Q: What does optB88-vdW give for Al$_{3}$Sr$_{2}$ (Fdd2)?
A: The formation energy is -0.32 eV/atom.

Q: What does HSE06 give for Mo$_{4}$Ta (R$\bar{3}$m)?
A: The formation energy is -0.11 eV/atom.

Q: What does RPA@r2SCAN give for AlGaPd$_{2}$ (P4/mmm)?
A: The formation energy is -0.76 eV/atom.

Q: What does LDA give for Ba4TlIn3Sb4 (Cm) (remark: doubtful: it includes the strain energy of another functional's geometry)?
A: The formation energy is -0.71 eV/atom.

Task: estimate the PBEsol result for GaRuY (P$\bar{6}$m2).
Answer: formation energy -0.45 eV/atom

Task: estimate the PET-OMAD-S (machine-learned potential) result for AlGa$_{7}$P$_{8}$ (R3m).
Answer: formation energy -0.42 eV/atom

Task: estimate the r2SCAN result for Cl$_{6}$LuRb$_{3}$ (R$\bar{3}$).
Answer: formation energy -2.43 eV/atom

Task: estimate the PBEsol result for HfLuO$_{6}$Sb (P312).
Answer: formation energy -2.72 eV/atom

Task: estimate the PBEsol result for Ta4CuGa (I422).
Answer: formation energy -0.13 eV/atom

Task: estimate the r2SCAN+SOC result for CHfNTi (Pmm2).
Answer: formation energy -0.91 eV/atom

Q: What does rVV10 give for rhenium ditelluride (P6$_{3}$/mmc)?
A: The formation energy is 0.26 eV/atom.

Q: What does r2SCAN give for AlRh$_{2}$Zn (P4/mmm)?
A: The formation energy is -0.86 eV/atom.

Task: estimate the HSE06 result for NbRh$_{2}$W$_{3}$ (Fmm2).
Answer: formation energy 0.04 eV/atom

Q: What does LDA give for YAgGe (P63mc)?
A: The formation energy is -0.72 eV/atom.

Task: estimate the MACE-MPA-0 (machine-learned potential) result for Ag$_{2}$CdGeS$_{2}$Te$_{2}$ (C2).
Answer: formation energy -0.26 eV/atom

Task: estimate the optB86b-vdW result for MoSnTi$_{2}$ (P4/mmm).
Answer: formation energy -0.34 eV/atom

Task: estimate the PET-OMat-S (machine-learned potential) result for AuNiIn (F-43m).
Answer: formation energy 0.10 eV/atom

Q: What does PBEsol give for AgCs$_{2}$NbSe$_{4}$ (Fddd)?
A: The formation energy is -0.94 eV/atom.

Q: What does BLYP+D3(BJ) give for S$_{4}$TeZn$_{5}$ (I$\bar{4}$) (remark: doubtful: it includes the strain energy of another functional's geometry)?
A: The formation energy is -0.91 eV/atom.

Task: estimate the HSE06 result for Al$_{2}$GeSi (Cm) (remark: doubtful: it includes the strain energy of another functional's geometry).
Answer: formation energy 0.21 eV/atom

Task: estimate the LDA result for AuI$_{2}$Tl (C2/m) (remark: doubtful: it includes the strain energy of another functional's geometry).
Answer: formation energy -0.42 eV/atom

Q: What does r2SCAN give for Mg4IrAuSn2 (P-6m2)?
A: The formation energy is -0.37 eV/atom.

Q: What does PBEsol give for Ba$_{2}$O$_{6}$ScTa (P4/mmm)?
A: The formation energy is -3.27 eV/atom.

Task: estimate the PBEsol result for F$_{2}$MgSr (R$\bar{3}$m).
Answer: formation energy -2.31 eV/atom

Q: What does RPA@r2SCAN give for Co$_{2}$LiP$_{2}$ (I4/mmm)?
A: The formation energy is -0.54 eV/atom.

Task: estimate the PBEsol+SOC result for MgLa2Ag (Fm-3m).
Answer: formation energy -0.10 eV/atom

Q: What does HSE06 give for Y3MoO6 (R-3)?
A: The formation energy is -3.22 eV/atom.

Task: estimate the r2SCAN result for SrLi2Al3 (P6/mmm).
Answer: formation energy -0.22 eV/atom

Q: What does PBEsol give for Co$_{3}$Mn$_{4}$Ni (P4/mmm)?
A: The formation energy is 0.04 eV/atom.

Task: estimate the PBEsol result for cubic perovskite barium metasilicate (Pm$\bar{3}$m).
Answer: formation energy -2.67 eV/atom
Measurements on BaSiO3 (P212121) find a formation enthalpy of -1623.6 kJ/mol, or -3.3655 eV/atom (298 K).

Q: What does PBEsol give for AuGeY (P6$_{3}$mc)?
A: The formation energy is -0.91 eV/atom.

Q: What does PET-MAD-S 1.6+D3(BJ) (machine-learned potential) give for CdCl$_{6}$Si (R$\bar{3}$)?
A: The formation energy is -1.23 eV/atom.